Simulation summary

At the HSE06 level, β-magnesium molybdate shows a formation energy from the elements of -2.32 eV atom⁻¹. When MgMoO4 (C2/m) is measured, the formation enthalpy is -341.2 kcal/mol (298 K, EMF).
At the r²SCAN level, a H interstitial (H_i) in LiCaMgPd13Si2 [P4mm, #99] shows an Eb of one added H atom of 0.61 eV, a relaxation volume of one H interstitial of 2.3 Å³ and a change in total magnetic moment of the cell on adding one H atom of 0.95 μB.